DFT results

r2SCAN predicts that orthorhombic NpMnSe3 (Cmcm) has a per-atom electron population of the occupied Mn(3d) states of 5.3, an occupied Mn 3d band center relative to the Fermi level of -3.38 eV, a per-atom electron population of the occupied Np(6d) states of 2.2, a per-atom electron population of the occupied Np(5f) states of 4.0, an occupied Np 5f band center relative to the Fermi level of -1.40 eV and a per-atom electron population of the occupied Se(4p) states of 4.6.

r2SCAN predicts that Gd2YMg3AuGa2 (Amm2) has a per-atom electron population of the occupied Au(5d) states of 9.7, an occupied Au 5d band center relative to the Fermi level of -5.01 eV, a per-atom electron population of the occupied Ga(4s) states of 1.3, an occupied Ga 4s band center relative to the Fermi level of -6.06 eV, a per-atom electron population of the occupied Ga(4p) states of 2.9 and an occupied Ga 4p band center relative to the Fermi level of -1.46 eV.

r2SCAN predicts that monoclinic AlInPd6Ba2 (C2/m) has a per-atom electron population of the occupied Ba(5p) states of 6.0, an occupied Ba 5p band center relative to the Fermi level of -13.47 eV, a per-atom electron population of the occupied Pd(4d) states of 9.5, an occupied Pd 4d band center relative to the Fermi level of -2.66 eV, a per-atom electron population of the occupied In(5s) states of 1.3 and an occupied In 5s band center relative to the Fermi level of -5.84 eV.

r2SCAN predicts that monoclinic InZn2Au6 (C2/m) has a per-atom electron population of the occupied Au(5d) states of 9.7, an occupied Au 5d band center relative to the Fermi level of -4.71 eV, a per-atom electron population of the occupied Zn(3d) states of 10, an occupied Zn 3d band center relative to the Fermi level of -7.68 eV, a per-atom electron population of the occupied In(5s) states of 1.4 and an occupied In 5s band center relative to the Fermi level of -5.97 eV.